Simulation summary

* ordered GaSe₀.₅S₀.₅ (space group P6̄m2): PBE+D3(BJ) unit cell dimension a 3.680 Å, lattice constant c 15.67 Å, ρ 4.526 g/cm3, average nearest-neighbor distance 2.406 Å, minimum first-shell coordination distance d_min of Se 2.450 Å, maximum distance from Se to its first-shell neighbors 2.450 Å
* W₂MoO₉ (space group P3̄m1): DFT (PBEsol) unit cell dimension a 5.378 Å, lattice constant c 6.584 Å, ρ 6.119 g/cm3, average nearest-neighbor distance 1.899 Å, minimum first-shell coordination distance d_min of W 1.904 Å, maximum distance from W to its first-shell neighbors 1.904 Å
* Zr₄WC₅ (space group R3̄m): DFT (PBE) unit cell dimension a 3.274 Å, lattice constant c 40.15 Å, ρ 8.137 g/cm3, average nearest-neighbor distance 2.299 Å
* NbW2S5Se, sheet, -3% uniaxial strain along a shortest lattice vector: DFT (PBE) unit cell dimension a 3.175 Å, lattice constant b 17.13 Å, average nearest-neighbor distance 2.432 Å, separation of the outermost nuclei along the surface normal 3.320 Å, minimum first-shell coordination distance d_min of S 2.406 Å, maximum distance from S to its first-shell neighbors 2.491 Å
* WGeSi (space group Cmcm), under uniaxial strain of -1.6% in the [100] direction: DFT-LDA unit cell dimension a 4.514 Å, lattice constant b 7.990 Å, lattice constant c 4.591 Å, ρ 11.41 g/cm3, average nearest-neighbor distance 2.606 Å, minimum first-shell coordination distance d_min of W 2.596 Å
* Pd₆Ge₂Si (space group P6̄): DFT (PBE) unit cell dimension a 6.680 Å, lattice constant c 3.534 Å, ρ 9.870 g/cm3, average nearest-neighbor distance 2.503 Å, minimum first-shell coordination distance d_min of Pd 2.445 Å, maximum distance from Pd to its first-shell neighbors 3.252 Å
* MnFePd₃Ni₃ (space group P4̄m2), (001) in-plane biaxial strain of -1%: DFT (PBEsol) unit cell dimension a 3.642 Å, lattice constant c 7.488 Å, ρ 10.13 g/cm3, average nearest-neighbor distance 2.542 Å, minimum first-shell coordination distance d_min of Mn 2.575 Å, maximum distance from Mn to its first-shell neighbors 2.702 Å
* 15R-SiC, (0001) in-plane biaxial strain of +0.75%: DFT (PBEsol) unit cell dimension a 3.105 Å, lattice constant c 37.73 Å, ρ 3.170 g/cm3, average nearest-neighbor distance 1.893 Å, minimum first-shell coordination distance d_min of Si 1.891 Å, maximum distance from Si to its first-shell neighbors 1.899 Å [measured: unstrained SiC (15R, R3m): a = 3.08, c = 37.82 Å, density 3.21 g/cm³]
* LaScO3 (space group C2/m), -1.5% biaxial strain in the (100) plane: r2SCAN meta-GGA unit cell dimension a 13.76 Å, lattice constant b 3.833 Å, lattice constant c 6.096 Å, ρ 4.799 g/cm3, average nearest-neighbor distance 2.100 Å, minimum first-shell coordination distance d_min of Sc 1.986 Å [measured: unstrained LaScO3 (perovskite, Pnma): density 5.786 g/cm³ (from unit-cell volume)]
* Ga₃B₃N₄P₂ (space group P3m1): rev-vdW-DF2 unit cell dimension a 2.825 Å, lattice constant c 20.79 Å, ρ 4.156 g/cm3, average nearest-neighbor distance 1.885 Å, minimum first-shell coordination distance d_min of N 1.631 Å, maximum distance from N to its first-shell neighbors 1.868 Å
* Mg₂TiSiO₆ (space group R3): DFT (PBEsol) unit cell dimension a 4.959 Å, lattice constant c 13.09 Å, ρ 3.943 g/cm3, average nearest-neighbor distance 1.857 Å, minimum first-shell coordination distance d_min of Si 1.751 Å, maximum distance from Si to its first-shell neighbors 1.877 Å
* MnZn₂Te₃ (space group Imm2): DFT (PBE) (remark: not the ground state) unit cell dimension a 4.404 Å, lattice constant b 13.21 Å, lattice constant c 6.240 Å, ρ 5.201 g/cm3, average nearest-neighbor distance 2.688 Å